DFT results

Formula; Functional; Remark; n(1550 nm)
amorphous Se-As-Ge (23 at.% As and 19 at.% Ge, balance Se); r2SCAN with HSE06's shift; a learned potential made the glass; 2.686
amorphous Te-Ge-Sb-As (32 at.% Ge, 19 at.% Sb and 11 at.% As, balance Te); r2SCAN with HSE06's shift; a learned potential made the glass; 4.875
amorphous Ge-Se-As-S (25 at.% Se, 21 at.% As and 18 at.% S, balance Ge); r2SCAN with HSE06's shift; a learned potential made the glass; 3.254
amorphous Te-S-Ge (39 at.% S and 19 at.% Ge, balance Te); r2SCAN with HSE06's shift; a learned potential made the glass; 3.285
amorphous Te-Sb (37 at.% Sb, balance Te); r2SCAN with HSE06's shift; a learned potential made the glass; 5.182
amorphous Sb27In19Se54; r2SCAN with HSE06's shift; a learned potential made the glass; 3.689
amorphous As19Ga6S75; r2SCAN with HSE06's shift; a learned potential made the glass; 2.331
amorphous Ge24As23S28Se25; r2SCAN with HSE06's shift; a learned potential made the glass; 2.599